{"compound": "marcasite-type NiSe2", "space_group": "Pnnm", "system": "(001) surface, 9.1 Å film", "method": "SCAN+rVV10", "remark": "doubtful: it includes the strain energy of another functional's geometry", "surface energy [J/m²]": 0.68}
{"compound": "laurionite-type BaHOI", "system": "Ba-site Ca, substitution level 1/8", "method": "SOGGA", "calculated largest spacing between adjacent energy levels near the Fermi level [eV]": 3.737, "calculated electronic gap between occupied and empty levels [eV]": 3.737}